{"compound": "Sc3MnS6", "space_group": "R3", "method": "DFT (PBEsol)", "DOS within ~0.4 eV of EF [states/eV per atom]": 0.272, "spin polarisation near the Fermi level [%]": 79.92, "largest atomic spin magnetic moment [μ_B]": 3.487}
{"compound": "In5AlAs6", "space_group": "P-1", "system": "neutral In-on-Al antisite defect (In_Al), 48 atoms per supercell", "method": "HSE06 hybrid DFT", "DOS within ~0.4 eV of EF [states/eV per atom]": 0.433}
{"compound": "Ca4Ag2CN", "space_group": "Amm2", "method": "r²SCAN+rVV10", "DOS within ~0.4 eV of EF [states/eV per atom]": 0.362}
{"compound": "Ca2Cu3O5", "space_group": "Cmmm", "method": "DFT (PBEsol)", "DOS within ~0.4 eV of EF [states/eV per atom]": 0.258}